DFT results

Compound & System & Theory & Remark & Result \\
\hline
SiF2N(CH3)2* → N(CH3)2* + SiF2* on the Si-terminated HfSi(210) surface (b < c < a) & - & r²SCAN+rVV10//rev-vdW-DF2 & not checked against measurements & reaction energy at infinite separation of the adsorbed species 0.75 eV \\
GaN(0001) with 3 F per 4 outermost Ga atoms & ligand transfer F* + TiCl4 → Cl* + TiFCl3, which hands Cl to a top Ga atom (originally bonded to 3 N and 3 F), surface unit cell of 1.40 nm² & r²SCAN+rVV10 & not checked against measurements; the polar slab has an unscreened field & ΔE_r between separated reactants and separated products, surface in its lowest-lying structure found -0.67 eV \\
scission of surface-bound CHCCO into surface-bound CHC and CO on Rh(100) & - & r²SCAN+rVV10//rev-vdW-DF2 & not checked against measurements & reaction energy at infinite separation of the adsorbed species -1.10 eV \\
RuCl2(CO)3* → RuCl2(CO)2* + CO* on Al/Ru-terminated RuAl(110) & - & r²SCAN+rVV10//rev-vdW-DF2 & this method puts whole depositions too far uphill; the slab's lower magnetic state isn't used & reaction energy at infinite separation of the adsorbed species -0.83 eV \\
otherwise Cl-covered Ge(001)-2×1 & reaction Br* + H* → HBr(g) (recombinative desorption) at the two atoms of one dimer (Ge-Br and Ge-H), 2.56 nm² cell & HSE06-D3(BJ)//r²SCAN+rVV10 with a ωB97M-V cluster correction & not checked against measurements & reaction energy with products at infinite separation 2.19 eV; energy change of reaction up to the adsorbed products 1.53 eV; desorption energy E_des (gaseous product) 0.65 eV \\
splitting of surface-bound N2H4 into 2 surface-bound NH2 fragments on ruthenium(0001) with a pre-existing chlorine coverage of 5.9 atoms per nm² & 1.02 nm² surface supercell & rev-vdW-DF2 & not checked against measurements & reaction energy at infinite separation of the adsorbed species -1.08 eV \\
reaction ZrBr4* + AlH3* → AlH3Br* + ZrBr3* on D0₂₃-structured ZrAl3(110) with Al termination & - & rev-vdW-DF2 & this method puts whole depositions too far uphill & reaction energy at infinite separation of the adsorbed species 0.67 eV \\
α-cristobalite SiO2(101) surface with 4.9 single silanol groups/nm² & reaction O-AlMeCl* + NH3 → O-AlMe(NH2)* + HCl (co-reactant's ligand exchange; following O-H* + AlMe2Cl → O-AlMeCl* + CH4; the grafted Al is bonded to one O and one OH of the surface), 1.63 nm² surface cell & r²SCAN+rVV10 & not checked against measurements & final-state energy with the by-product desorbed, referenced to the isolated reactants (best site found) 0.81 eV \\